Computed values

When Li2Sr4Ca7Si4S14 in #164 is calculated with r2SCAN+rVV10 with independent particles and HSE06's gap, the spread of the absorption onset energy E_onset between polarisations is 2.22 eV, the ε∞ (IPA) is 5.30, the theoretical maximum solar cell efficiency for a film 500 nm thick is 27.9 % and the absorption coefficient at 589 nm is 1.58 per μm.